Simulation summary

MACE-MPA-0 (machine-learned potential) gives bismuth incorporated on the selenium sublattice (site 1 of 4) in trigonal ZrHfSe4 (space group P-3m1, trigonal) (1 out of 24) (remark: doubtful: it includes the strain energy of another functional's geometry) an energy of substitution of 2.10 eV.
LDA predicts that aluminum incorporated on the zinc sublattice (site 1 of 3) in rhombohedral Zn5MgO6 (space group R3, rhombohedral) (1 out of 20) has an energy of substitution of -2.99 eV.
RPBE predicts that tin incorporated on the antimony sublattice in trigonal Ga3As2Sb (space group P3m1, trigonal) (1 out of 4) (remark: doubtful: it includes the strain energy of another functional's geometry) has an energy of substitution of 0.65 eV.
r²SCAN predicts that titanium incorporated on the zirconium sublattice in vacancy-ordered double perovskite ZrCs2I6 (1 out of 4) has an energy of substitution of 1.34 eV.
WC predicts that platinum incorporated on the ruthenium sublattice in orthorhombic Ga4CuRu (space group Pmmm, orthorhombic) (1 out of 4) (remark: doubtful: it includes the strain energy of another functional's geometry) has an energy of substitution of -0.98 eV.
PET-MAD-S 1.6 (machine-learned potential) gives Sb substituting for Ge (site 2 of 2) in GeSi6 (space group Cm) (1 in 6) an energy of substitution of 0.83 eV.
PET-OMat-S (machine-learned potential) gives silver incorporated on the sodium sublattice in hexagonal Mo3NaS3 (space group P63/m, hexagonal) (1 out of 4) an energy of substitution of 2.45 eV.
PBEsol gives vanadium incorporated on the titanium sublattice in trigonal TiSi2TaC4 (space group P3m1, trigonal) (1 out of 4) (remark: doubtful: it includes the strain energy of another functional's geometry) an energy of substitution of 0.69 eV.
PBEsol predicts that germanium incorporated on the aluminum sublattice in orthorhombic AlLaO3 (space group Imma, orthorhombic) (1 out of 8) has an energy of substitution of 6.04 eV.
WC predicts that tin incorporated on the gallium sublattice in wurtzite GaN (space group P63mc, hexagonal) (1 out of 18) (remark: doubtful: it includes the strain energy of another functional's geometry) has an energy of substitution of 2.45 eV.
PET-OMat-S (machine-learned potential) predicts that Sn substituting for In (site 1 of 2) in In2GaAs3 (space group P3m1) (1 in 8) has an energy of substitution of 0.39 eV.
PBEsol predicts that aluminum incorporated on the germanium sublattice in orthorhombic CoMgGeO4 (space group Imma, orthorhombic) (1 out of 4) has an energy of substitution of -3.11 eV.
PBEsol gives tellurium incorporated on the phosphorus sublattice (next to 1 Mo, 4 Ta and 1 W) in orthorhombic MoWTa2P4 (space group Amm2, orthorhombic) (1 out of 12) an energy of substitution of 3.13 eV.
MACE-MPA-0 (machine-learned potential) predicts that niobium incorporated on the molybdenum sublattice in orthorhombic MoTi3Si4 (space group Pmmm, orthorhombic) (at a (010) biaxial strain of -1.5% (ordered structure's axes), site fraction 1/4) has an energy of substitution of -0.24 eV.
SevenNet-l3i5 (machine-learned potential) gives C substituting for N (site 3 of 3) in Ga3AlN3As (space group P3m1) (1 in 12) an energy of substitution of 1.11 eV.
LDA gives germanium incorporated on the phosphorus sublattice in hexagonal CuCaP (space group P63/mmc, hexagonal) (1 out of 8) (remark: doubtful: it includes the strain energy of another functional's geometry) an energy of substitution of 1.36 eV.
PBEsol+D3(BJ) predicts that fluorine incorporated on the oxygen sublattice (site 2 of 4) in triclinic Li4SiO4 (space group P-1, triclinic) (1 out of 16) (remark: doubtful: it includes the strain energy of another functional's geometry) has an energy of substitution of 2.77 eV.
PBEsol gives cadmium incorporated on the gallium sublattice in orthorhombic AlGaIn2As4 (space group Pmm2, orthorhombic) (1 out of 4) (remark: doubtful: it includes the strain energy of another functional's geometry) an energy of substitution of 0.91 eV.
PET-MAD-S 1.6 (machine-learned potential) gives tungsten incorporated on the zirconium sublattice (site 2 of 2) in rhombohedral Zr3HfN4 (space group R-3m, rhombohedral) (1 out of 12) an energy of substitution of 4.61 eV.
PW91 predicts that gallium incorporated on the silicon sublattice (site 5 of 5) in tetragonal SnGeSi14 (space group P-42m, tetragonal) (1 out of 28) (remark: doubtful: it includes the strain energy of another functional's geometry) has an energy of substitution of 0.36 eV.
PBEsol gives bismuth incorporated on the tin sublattice in trigonal SnSiGe2 (space group P3m1, trigonal) (1 out of 9) an energy of substitution of 0.88 eV.
PET-OMat-S (machine-learned potential) predicts that aluminum incorporated on the silicon sublattice (next to 6 Co and 3 Pd) in hexagonal PdCoSi (space group P-62m, hexagonal) (1 out of 9) has an energy of substitution of 0.81 eV.
MACE-MPA-0 (machine-learned potential) gives oxygen incorporated on the nitrogen sublattice in tetragonal Ge2SiN4 (space group I-42d, tetragonal) (1 out of 16) an energy of substitution of -1.93 eV.
AM05 gives Cu substituting for Pt in C15 CaPt2 (space group Fd-3m) (1 in 16) (remark: doubtful: it includes the strain energy of another functional's geometry) an energy of substitution of 0.90 eV.